Simulation summary

non-crystalline Al₂O₃ carrying 7.2 fluorine atoms per nm² of surface, surface Al atom (bonded to 2 O and F, and to C of the adsorbate; 0.9 Å below the adsorbate-free surface's top heavy atom) beside reacted AlMe3 (split into C2H6Al (on F) and CH3 (on Al)), adsorbed at a surface density of 0.90 × 10¹⁴ per cm² / r²SCAN+rVV10 (remark: one small patch, and a learned potential made the glass; the surface is metastable, as it has a lower form; other products may be lower) / minimum Al–O bond length 1.76 Å / length of the longest aluminum–oxygen bond 1.80 Å / bond distance R(Al–F) 1.80 Å / distance from surface Al to the bonded C atom of the adsorbate 1.93 Å